Computed values

Formula, Symmetry, System, Theory, Result
Mg4CdSe5, R3m, temperature: 300, "Boltzmann equation in PET-MAD, on a structure that the potential relaxed and DFT didn't", directionally averaged lattice contribution to the thermal conductivity at 300 K (MLFF + BTE) 9.32 W/m-K; BTE-calculated κ_latt in the direction of easiest heat flow at 300 K (ML interatomic potential) 11.32 W/m-K; LTC in the most thermally resistive direction at 300 K from the phonon Boltzmann equation with MLIP force constants 5.31 W/m-K; ratio of maximum to minimum directional lattice thermal conductivity at 300 K from the Boltzmann transport equation with a machine learning interatomic potential 2.13; isotropic average of κl at 300 K in the absence of isotopic disorder (MLFF-based Boltzmann transport calculation) 9.98 W/m-K; average phonon linewidth-to-frequency ratio at 300 K from the Boltzmann transport equation with a machine-learned interatomic potential 0.99 %
Mn14FeGa, "Cmmm, no. 65", -, DFT-r2SCAN, E_f 0.0 eV/atom
CaGeO3, R-3, -, DFT-HSE06, computed band gap Eg 5.8 eV
Pr2Pt4Al3, "Cmce, no. 64", -, linear response in r²SCAN, dimensionless e-ph coupling constant 0.58
Mg3In2Se6, "R3, no. 146", -, DFT-r2SCAN, volume per atom 28 Å³ per atom
Sb4Te2S, R-3m, -, r²SCAN+rVV10, bulk modulus B0 31 GPa
Mn2GaPaO6, "R3, no. 146", -, DFT-HSE06, computed Eg^dir 3.77 eV; computed Eg^SOC 3.64 eV
Zn2Al2S5, C2, "temperature: 300, bands: hse06, carriers: electrons, doping: 19", r²SCAN's bands fitted to HSE06's (without spin-orbit coupling), HSE06 band gap of the band structure used 4.10 eV